* Nb2MoRu [Fm-3m, #225]: HSE (remark: doubtful) mean Fermi velocity 5.009 10⁵ m/s
* scandium monobismuthide [Pm-3m, #221]: rSCAN (remark: doubtful) mean Fermi velocity 2.904 10⁵ m/s
* BaAu2 [P6/mmm, #191]: r²SCAN (remark: doubtful) mean Fermi velocity 7.197 10⁵ m/s
* Mo2GaC [P-6m2], +2.25% shear strain between [1-100] and [11-20]: LAK mean Fermi velocity 3.844 10⁵ m/s
* Sn3Ga [Pm-3m, #221], with the lattice vectors of Cu3Ga: GGA-PBEsol (remark: doubtful) mean Fermi velocity 14.21 10⁵ m/s
* ScPt2Zn [P4/mmm, #123]: PBEsol+SOC (remark: doubtful) mean Fermi velocity 7.382 10⁵ m/s
* CrS [P63/mmc]: r²SCAN+rVV10 (remark: not the ground state; doubtful) mean Fermi velocity 2.889 10⁵ m/s
* MgAg2Sn [P4/mmm]: GGA-PBEsol (remark: doubtful) mean Fermi velocity 10.20 10⁵ m/s
* PdCd [Pm-3m, #221]: r²SCAN (remark: doubtful) mean Fermi velocity 8.364 10⁵ m/s
* Cu3Mg [Pm-3m], on the lattice of Cu3Ag: r²SCAN-L (remark: doubtful) mean Fermi velocity 10.40 10⁵ m/s
* RuGe2 [P4/mmm], on the lattice of RuSi2: r²SCAN (remark: doubtful) mean Fermi velocity 4.106 10⁵ m/s
* HfZrN2 [P-6m2, #187]: PBEsol+SOC (remark: doubtful) mean Fermi velocity 4.685 10⁵ m/s
* full-Heusler MnFe2Si: BEEF-vdW mean Fermi velocity 1.294 10⁵ m/s, spin polarisation near the Fermi level 97.98 %, shear modulus (Hill average) 68.92 GPa, Young's modulus (Hill average) 188.3 GPa, elastic constant C11 251.9 GPa, elastic constant C12 225.7 GPa
* L12 VPd3: GGA-PBEsol (remark: doubtful) mean Fermi velocity 2.113 10⁵ m/s
* Ni3Al [Cmmm]: LDA (remark: doubtful) mean Fermi velocity 2.359 10⁵ m/s
* HfPd2In [P4/mmm]: GGA-PBEsol (remark: doubtful) mean Fermi velocity 5.254 10⁵ m/s